formula  space group  case  method  remark  result
indium arsenide  #216  under [110] uniaxial compressive stress  GGA-PBEsol  past the first instability in r2SCAN  true compressive stress at 14% compression 11.9 GPa; true compressive stress at 16% compression 13.0 GPa; true compressive stress at 16.6% compression 13.2 GPa; true compressive stress at 18% compression 12.7 GPa
niobium trialuminide  #139  D0₂₂ structure, uniaxial compression along [001], other stresses relaxed  GGA-PBEsol  -  true compressive stress at 0.8% compression 2.18 GPa; true compressive stress at 2% compression 5.57 GPa; true compressive stress at 4% compression 11.4 GPa; true compressive stress at 6% compression 17.5 GPa; true compressive stress at 8% compression 23.6 GPa; true compressive stress at 10% compression 29.2 GPa